Simulation summary

The band of the Si-O stretch of OH bonded to Si (mixed with the motion of the slab's own bonds; the 2nd highest in wavenumber of 3 such; 3 modes per cell) at the reacting site after the step O-H* + O-Ru(C5H5)* → (O)2Ru* + CpH (earlier: RuCp2 binds at O-H and loses Cp as CpH) on a-SiO2 with 4.1 surface OH sites per nm² (slab model with a cell area of 1.5 nm²) was studied in r2SCAN+rVV10 (remark: not checked against measurements; one small patch, and a learned potential made the glass; the product may have lower forms), where its infrared intensity (per cell, field normal to the surface) equals 42 km/mol.